According to PET-OMat-S (machine-learned potential), C4SiGe5 (Cm) has a shear modulus (Hill average) of 65.20 GPa, a Young's modulus (Hill average) of 166.4 GPa, a Poisson's ratio (Hill average) of 0.276, a Vickers hardness (empirical estimate) of 9.845 GPa, a longitudinal speed of sound in a polycrystal of 6.323 km/s and a transverse speed of sound in a polycrystal of 3.517 km/s.
According to PBEsol, SnPb6Se7 (R-3m) has a shear modulus (Hill average) of 30.57 GPa, a Young's modulus (Hill average) of 77.07 GPa, an elastic constant C11 of 92.57 GPa, an elastic constant C12 of 26.43 GPa, an elastic constant C13 of 41.88 GPa and an elastic constant C33 of 77.53 GPa.
According to PET-OMat-S (machine-learned potential), Al3Zn2IrY3 (P-62m) has a shear modulus (Hill average) of 39.13 GPa, a Young's modulus (Hill average) of 101.1 GPa, an elastic constant C11 of 122.2 GPa, an elastic constant C12 of 44.90 GPa, an elastic constant C13 of 70.60 GPa and an elastic constant C33 of 115.7 GPa.
According to MACE-MPA-0 (machine-learned potential), InB2AsSb2 (P3m1) has a shear modulus (Hill average) of 12.20 GPa, a Young's modulus (Hill average) of 33.35 GPa, an elastic constant C11 of 100.6 GPa, an elastic constant C12 of 46.52 GPa, an elastic constant C13 of 17.06 GPa and an elastic constant C33 of 49.11 GPa.
According to PET-OMAD-S (machine-learned potential), GaAl3PAs3 (Pm) has a shear modulus (Hill average) of 37.39 GPa, a Young's modulus (Hill average) of 95.16 GPa, a Poisson's ratio (Hill average) of 0.273, a Vickers hardness (empirical estimate) of 5.646 GPa, a longitudinal speed of sound in a polycrystal of 5.610 km/s and a transverse speed of sound in a polycrystal of 3.137 km/s.
At the PBEsol level, CdK2F6 (Fm-3m) shows a shear modulus (Hill average) of 4.28 GPa, a Young's modulus (Hill average) of 11.93 GPa, an elastic constant C11 of 24.39 GPa, an elastic constant C12 of 16.37 GPa, an elastic constant C44 of 4.46 GPa and a Poisson's ratio (Hill average) of 0.396.
At the PET-OMat-S (machine-learned potential) level, HfTa2Si6 (C222) shows a shear modulus (Hill average) of 114.1 GPa, a Young's modulus (Hill average) of 278.8 GPa, a Poisson's ratio (Hill average) of 0.222, a longitudinal speed of sound in a polycrystal of 6.086 km/s, a transverse speed of sound in a polycrystal of 3.640 km/s and an elastic Debye temperature of 484.3 K.
According to PET-MAD-S 1.6 (machine-learned potential), SrAu2MgGe (Imm2) has a shear modulus (Hill average) of 22.58 GPa, a Young's modulus (Hill average) of 60.82 GPa, a Poisson's ratio (Hill average) of 0.347, a longitudinal speed of sound in a polycrystal of 3.337 km/s, a transverse speed of sound in a polycrystal of 1.617 km/s and an elastic Debye temperature of 192.4 K.